Simulation summary

r2SCAN meta-GGA run on Fe5Ni6Ga (#71) finished: bulk elastic modulus = 185 GPa
r2SCAN+U run on Cu2FeO4 (Imma) finished: bulk elastic modulus = 175 GPa
r2SCAN+U+rVV10 run on V2Te2O7F2 (P-1) finished: bulk elastic modulus = 51 GPa
r2SCAN meta-GGA run on Ti3AlN (Pm-3m) finished: bulk elastic modulus = 174 GPa